crystal, space group, system, theory, result
W3Se4STe, Cm, at 2 GPa, r2SCAN+D3(BJ), atomic volume 20.2 Å³ per atom
Pb2CdSnSe2S2, "Pm, no. 6", -, HSE06, calculated band gap 0.00 eV